Simulation summary

According to r2SCAN+D3(BJ), a sheet of Pt4S3Se3Te2 (Cm) (2 layers) (remark: doubtful) has an E_vac − E_VBM of 5.45 eV. At the GGA-PBEsol level, ordered In0.8Ga0.2P0.8Sb0.2 (010) (Imm2) (8.4 Å film) shows a surface energy per unit area of 0.60 J/m^2. According to WC, the Al(Zn) defect in ZnTiSiO5 (Cc) (1 in 4) (remark: doubtful: it includes the strain energy of another functional's geometry) has a ΔE_sub of -1.83 eV. At the r²SCAN level, the Al(Ni) defect in monoclinic nickel tungstate (1 in 4) (remark: not the ground state; doubtful) shows a ΔE_sub of -3.73 eV.